Calculated properties

Q: What does r2SCAN+rVV10 give for Cs2PoBr6 [Fm-3m]?
A: The enthalpy of formation is -1.3 eV atom⁻¹.

Q: What does r2SCAN give for V2Bi4O11 [Cm]?
A: The enthalpy of formation is -1.9 eV atom⁻¹.

Task: estimate the r2SCAN result for BiSr3LiO6 [C2/c].
Answer: enthalpy of formation -2.4 eV atom⁻¹

Q: What does r2SCAN give for Al7Ag2Ca2Sr [R-3m]?
A: The enthalpy of formation is -0.3 eV atom⁻¹.

Q: What does r2SCAN give for PdRh2Ti [P4/mmm]?
A: The enthalpy of formation is -0.6 eV atom⁻¹.

Q: What does r2SCAN+U give for CoFeF5 [Immm]?
A: The enthalpy of formation is -2.4 eV atom⁻¹.

Task: estimate the r2SCAN result for Co3Ru [P63/mmc].
Answer: enthalpy of formation 0.2 eV atom⁻¹

Task: estimate the r2SCAN result for InRh2Ca6 [Immm].
Answer: enthalpy of formation -0.4 eV atom⁻¹

Task: estimate the r2SCAN result for Co2ScB6 [Immm].
Answer: enthalpy of formation -0.4 eV atom⁻¹

Q: What does r2SCAN give for Cu2ZnAl [P4/mmm]?
A: The enthalpy of formation is -0.2 eV atom⁻¹.

Q: What does r2SCAN+U give for MgCuAg2Ba2F14 [P-1]?
A: The enthalpy of formation is -2.6 eV atom⁻¹.

Q: What does r2SCAN give for NbRhIn [Immm]?
A: The enthalpy of formation is -0.4 eV atom⁻¹.

Task: estimate the r2SCAN result for La5Pd5Zn2 [C2/m].
Answer: enthalpy of formation -0.7 eV atom⁻¹

Task: estimate the r2SCAN result for RhOsYSi2 [I-4m2].
Answer: enthalpy of formation -1.0 eV atom⁻¹

Q: What does r2SCAN give for Zn3NiCa4 [Pmm2]?
A: The enthalpy of formation is -0.2 eV atom⁻¹.

Q: What does r2SCAN give for In3O3N [Ima2]?
A: The enthalpy of formation is -1.3 eV atom⁻¹.